crystal & symmetry & system & theory & work function [eV] \\
\hline
tetragonal Mo$_{3}$Cr & P4/mmm & (110) face, d$_{slab}$ = 8.7 Å & vdW-DF3-opt2 & 4.85 \\
BaMgIn$_{3}$ & - & film, in (100) orientation,, thickness ≈ 7 Å & optPBE-vdW & 3.77 \\
Sr3CaZn2 & P4mm & (110) surface, 10.9 Å film & HSE & 2.76 \\
TiRh3 & P63/mmc & (10-10) surface, 9.4 Å film & rev-vdW-DF2 & 4.58 \\
monoclinic Pd$_{2}$NiAu$_{3}$Sn$_{6}$ & C2/m & (110) face, d$_{slab}$ = 12.1 Å & SOGGA & 4.36 \\
tetragonal Zr$_{2}$TiZn$_{3}$ & P4/mmm & (101) face, d$_{slab}$ = 9.2 Å & HISS & 3.83 \\
C14 Laves phase CaCd$_{2}$ & - & (10$\bar{1}$0) face, d$_{slab}$ = 5.1 Å & GGA-PBEsol & 3.11 \\
Pd3Ag8 & C2/m & (001) surface, 9.8 Å film & GGA-PBEsol & 4.55 \\